DFT results

hybrid DFT (HSE06) run on bulk Janus 2H-molybdenum sulfide selenide, substitutional holmium impurity at the molybdenum site (remark: further charges may be stable; 4f levels left out) finished: transition level above valence band (0/-1) = 0.31 eV, transition level below conduction band (0/-1) = 1.05 eV
DFT (r2SCAN) run on Sr₂PtIn₂ (201̄) (C2/m), Sr-terminated, with Sr and In beneath finished: surface energy = 0.46 J/m²
hybrid DFT (HSE06) run on CuAu-I ordered In₀.₅Ga₀.₅As (P4̄m2), substitutional carbon impurity at the arsenic site adjacent to a substitutional carbon impurity at the arsenic site, an ordered alloy finished: binding energy (positive if they attract) (C_As(-1) + C_As(-1) + 4 h⁺ → C_As–C_As(+2)) = 1.49 eV, binding energy (positive if they attract) (C_As(-1) + C_As(-1) → C_As–C_As(-2)) = -0.32 eV
r2SCAN with HSE06 band edges run on Pb₃ZrTi₂O₉ (Cm), hydrogen interstitial finished: transition level above valence band (+1/-1) = 2.98 eV, transition level below conduction band (+1/-1) = 0.40 eV
hybrid DFT (HSE06) run on lithium orthogermanate (110) (Cmcm), Li-terminated, with 2 Li beneath, from the bulk band edges finished: electron affinity = 0.06 eV
DFT (r2SCAN) run on Na₆CoSe₄ (101̄0) (P6₃mc), Na-terminated, with 2 Na beneath finished: filled surface states above valence top = 0.10 eV, tensile surface stress averaged over directions = -0.2 N/m
hybrid DFT (HSE06) run on monoclinic hafnium oxide, substitutional fluorine impurity at the oxygen site adjacent to a substitutional magnesium impurity at the hafnium site (remark: the host may rearrange around F_O–Mg_Hf(+1)) finished: net spin moment (charge +1) = 0 μB
r2SCAN with HSE06 band edges run on AgZn3InS5 (P1), In vacancy, site 1a at 0.5 0.74 0.2, in the growth that favours it most (remark: further charges may be stable) finished: formation energy with Fermi level at valence band top (charge -3) = 6.59 eV
r2SCAN with HSE06 band edges run on tantalum oxyphosphate (Pnma), vacant tantalum site, in the growth that favours it most (remark: further charges may be stable; By its imaginary polar vibration the perfect crystal would distort at 0 K, and these numbers are for the undistorted form) finished: formation energy with Fermi level in mid gap = 8.30 eV
r2SCAN+rVV10 with HSE06 band edges run on Se₂S (C2), vacant selenium site (remark: From another starting structure this defect rearranged the whole cell, so a lower form exists, its energies are upper limits, and its levels may be wrong) finished: transition level above valence band (+1/0) = 0.25 eV, transition level below conduction band (+1/0) = 1.80 eV, transition level above valence band (0/-1) = 0.78 eV, transition level below conduction band (0/-1) = 1.27 eV, transition level above valence band (-1/-2) = 1.39 eV, transition level below conduction band (-1/-2) = 0.66 eV
DFT (r2SCAN) run on Sr2Ti2Sb2OF2 (I4/mmm) finished: volume = 19.8 Å³ per atom
r2SCAN with HSE06 band edges run on BaGa4O7 (Pmn21), interstitial O, in the growth that favours it most (remark: further charges may be stable) finished: formation energy with Fermi level in mid gap = 2.58 eV